## NiMn (space group R-3m), +3% biaxial strain in the (0001) plane, other dimensions held
MEAM (force field) results
energy relative to the unstrained cell: 22.49 meV/atom
mean in-plane stress, positive in tension: 9.434 GPa

## monoclinic copper tin zinc oxide CuSnZn2O4 (space group #12), under biaxial strain of -0.75% in the (001) plane
PET-OMat-S (machine-learned potential) results
energy relative to the unstrained cell: 0.640 meV/atom
mean in-plane stress, positive in tension: -1.025 GPa

## orthorhombic Sn2SiGeO8 (space group #71), -2.25% equibiaxial strain in (001), other strain components zero
PET-MAD-S 1.6 (machine-learned potential) results
energy relative to the unstrained cell: 25.45 meV/atom
mean in-plane stress, positive in tension: -18.63 GPa

## orthorhombic AlGaNAs (space group #25), uniaxially strained by +1.5% along [100]
r2SCAN results
energy relative to the unstrained cell: 1.695 meV/atom
uniaxial stress, positive in tension: 2.380 GPa

## tetragonal silver indium selenide AgInSe2 (space group #129), under biaxial strain of -3% in the (001) plane
PET-OMAD-S (machine-learned potential) results
energy relative to the unstrained cell: 9.782 meV/atom
mean in-plane stress, positive in tension: -1.478 GPa

## hexagonal Pt6GeSi2 (space group #189), +2% equibiaxial strain in (0001), other strain components zero
PET-OMat-S (machine-learned potential) results
energy relative to the unstrained cell: 13.13 meV/atom
mean in-plane stress, positive in tension: 6.921 GPa

## rhombohedral intermetallic LaIr3 (space group #166), under biaxial strain of +1.6% in the (0001) plane
PET-MAD-S 1.6 (machine-learned potential) results
energy relative to the unstrained cell: 7.153 meV/atom
mean in-plane stress, positive in tension: 3.767 GPa

## Cd2ZnTe3 (space group I-4m2), -2% uniaxial strain along [001]
bond-order (force field) results
energy relative to the unstrained cell: 1.323 meV/atom
uniaxial stress, positive in tension: -0.655 GPa

## cubic cesium yttrium silver fluoride Cs2YAgF6 (space group #225), +4.5% equibiaxial strain in (110), other strain components zero
WC results
energy relative to the unstrained cell: 21.00 meV/atom
mean in-plane stress, positive in tension: 3.362 GPa

## tetragonal ordered Hf0.5Zr0.5O2 (space group #115), under biaxial strain of -1.6% in the (001) plane
LDA results
energy relative to the unstrained cell: 10.93 meV/atom
mean in-plane stress, positive in tension: -10.49 GPa

## monoclinic MoWGe2Si2 (space group #8), under biaxial strain of -2% in the (001) plane
PET-OMat-S (machine-learned potential) results
energy relative to the unstrained cell: 17.96 meV/atom
mean in-plane stress, positive in tension: -10.43 GPa

## orthorhombic Re2YSiC (space group #63), under biaxial strain of +2% in the (001) plane
SevenNet-0 (machine-learned potential) results
energy relative to the unstrained cell: 7.553 meV/atom
mean in-plane stress, positive in tension: 3.761 GPa